Calculated properties

optB88-vdW//rev-vdW-DF2 predicts that an adlayer of BH on Mo(110) (1.12 nm² cell) has a mean formation energy per adsorbate (22.3 per nm², against BH3(g) and H2(g)) of -1.34 eV.